First-principles data

Formula; Case; Theory; Remark; Result
the reaction CHNH* → CNH* + H* on Si-terminated hexagonal MoSi2(10-11); -; harmonic transition-state theory on r2SCAN+rVV10//rev-vdW-DF2; the same calculation in rev-vdW-DF2 missed its lab check on barriers; "log10(k1/s⁻¹), forward step, T = 200 °C -0.7; log10(k1/s⁻¹), forward step, T = 300 °C 1.8; log10(k1/s⁻¹), forward step, T = 400 °C 3.5; log₁₀(k_−1/s⁻¹), reverse step, per site with θ = 1 for each reacting adsorbate, T = 300 °C 3.3"
gas-phase reaction Ge(OH) → Ge + OH; -; a collision-limit estimate on ωB97M-V//PBE0-D3(BJ); not checked against measurements; "upper-limit estimate of log10(k∞ / s⁻¹) at T = 200 °C -29.4; upper-limit estimate of log10(k∞ / s⁻¹) at T = 300 °C -21.5; upper-limit estimate of log10(k∞ / s⁻¹) at T = 400 °C -16.0"
native oxide of tungsten, modeled as amorphous WO3 with 4.1 OH per nm²; full inhibitor layer of pyridine (bound by pyridine + H* → C5H6N*), surface cell area 1.46 nm², 1.4 molecules nm⁻²; rev-vdW-DF2//r2SCAN+rVV10; "r2SCAN+rVV10 missed its lab check on layers' densities and losses; one more molecule would fit; one patch of a glass that a learned potential made; this layer may not form"; "average reaction energy per molecule -1.16 eV; reaction energy for returning the most weakly bound molecule to the layer -1.03 eV"
gas-phase reaction CH3C(CH2)NCCH2 → CH3CCH2 + CH2CN; -; a collision-limit estimate on r2SCAN-D4//PBE0-D3(BJ) with Lindemann falloff; not checked against measurements; upper bound on the rate constant as log10(k/s⁻¹), 300 °C, 100 Pa N2 -3.9
gas-phase reaction AlMe2(OiPr) → AlMe2 + OiPr; -; a collision-limit estimate on CCSD(T)//PBE0-D3(BJ); not checked against measurements; "upper-limit estimate of log10(k∞ / s⁻¹) at T = 200 °C -36.3; upper-limit estimate of log10(k∞ / s⁻¹) at T = 300 °C -26.6; upper-limit estimate of log10(k∞ / s⁻¹) at T = 400 °C -19.7"
In-Ga-O in the amorphous phase (In:Ga at. ratio 1:5); O atom (bonded to 1 In and 2 Ga at 1.83 to 2.10 Å), sample 2, generated by quenching, no defect introduced; r2SCAN with semicore states; "such values missed their lab check; a learned potential made the glass; the sign means little, as η is near 1"; oxygen-17 quadrupolar coupling C_Q 4.32 MHz
loss of H⁺ from C5H2F6O2 to give C5HF6O2⁻ in water; ligand, in any protonation state: hexafluoroacetylacetonate; ωB97M-V/SMD//B3LYP-D4 with no outer waters and a literature proton hydration energy; "this method missed its lab check; the method's mean absolute error on like measurements is 3.0 log units"; "negative base-10 logarithm of the acid dissociation constant at 25 °C -0.6; standard reaction Gibbs energy at 25 °C -3.6 kJ mol⁻¹"
gas-phase reaction Ag(NEtMe) → AgH + MeN=CHMe; -; r2SCAN-D4//PBE0-D3(BJ); not checked against measurements; reaction enthalpy ΔHr at T = 298 K 28.7 kJ mol⁻¹